Simulation summary

We ran DFT-HSE06 on Rb10CdBr12F48 in P422 and found that its theoretical bandgap is 4.6 eV.
When MgSiF6 in R-3 is calculated with DFT-HSE06, the theoretical bandgap is 10.6 eV.
When Cs2RbAu3P2 in R-3m is calculated with HSE06 with spin-orbit coupling, the theoretical bandgap is 1.8 eV.
When NaMgAs in P4/nmm is calculated with DFT-HSE06, the theoretical bandgap is 1.8 eV.
We ran r2SCAN+rVV10 on cubic indium zinc sulfide and found that its theoretical bandgap is 1.9 eV. When it is measured, the band gap is 2.4 eV (spinel, 80 K, photoluminescence and resonant Raman).
When KAgO in Ibam is calculated with r2SCAN+rVV10, the theoretical bandgap is 1.8 eV.
When WS4 in Cm is calculated with DFT-HSE06, the theoretical bandgap is 1.9 eV.
We ran r2SCAN+rVV10 on Hg2SnF3 in R-3m and found that its theoretical bandgap is 0.0 eV.
When GaAsBr in P63/mmc is calculated with r2SCAN+rVV10, the theoretical bandgap is 0.6 eV.
We ran DFT-HSE06 on CsYBr3 in P63/mmc and found that its theoretical bandgap is 0.0 eV.
We ran r2SCAN+rVV10 on VO2F (vanadium dioxide fluoride) in Cc (ISPIN = 1) and found that its theoretical bandgap is 2.4 eV.
When BiInTe3 in R3m is calculated with HSE06+D3, the theoretical bandgap is 0.3 eV.
When SrNpN3 in Pm-3m is calculated with DFT-r2SCAN, the theoretical bandgap is 0.2 eV.
We ran DFT-HSE06 on CaBe2P2 in P-3m1 and found that its theoretical bandgap is 1.4 eV.
We ran optB86b-vdW on PbI4 (plumbic iodide) in I-42m and found that its theoretical bandgap is 0.1 eV.
When RbHgSeBr in C2221 is calculated with r2SCAN+rVV10, the theoretical bandgap is 1.2 eV.